Simulation summary

With r²SCAN, we obtain for Al diffusion along the Σ5 (001) twist grain boundary in fcc Ir (remark: this method missed its lab check) an energy of the substitutional Al above the most stable state of Al there of 0.00 eV, an energy of the pair of substitutional Al and a vacancy on Ir sites above the most stable state of Al there of 1.21 eV and an energy of the Al interstitial or interstitialcy above the most stable state of Al there of 1.86 eV.
With GGA-PBEsol, we obtain for Al diffusion along the symmetric tilt grain boundary of hcp Ru with boundary plane (10-12) and tilt axis [1-210] (remark: the same calculation in r2SCAN missed its lab check) an energy of the substitutional Al above the most stable state of Al there of 0.00 eV, an energy of the pair of substitutional Al and a vacancy on Ru sites above the most stable state of Al there of 1.50 eV and an energy of the Al interstitial or interstitialcy above the most stable state of Al there of 4.05 eV.
Calculations on bulk diffusion of Al in Rh with r²SCAN (remark: this method missed its lab check) yield an energy of the substitutional Al above the most stable state of Al there of 0.00 eV and an energy of the pair of substitutional Al and a vacancy on Rh sites above the most stable state of Al there of 1.77 eV.
Calculations on Al diffusion along the coincidence interface of Cu(111) with N-terminated wurtzite AlN(000-1) (matched at 13:9 surface cells, rotated by 13.9°, AlN strained by -2.2% and -2.2%) with GGA-PBEsol (remark: the same calculation in r2SCAN missed its lab check; an idealized interface; the cell's two interfaces act on each other across the thin layer) yield an energy of the substitutional Al above the most stable state of Al there of 0.00 eV, an energy of the pair of substitutional Al and a vacancy on Cu sites above the most stable state of Al there of 0.34 eV and an energy of the Al interstitial or interstitialcy above the most stable state of Al there of 0.18 eV.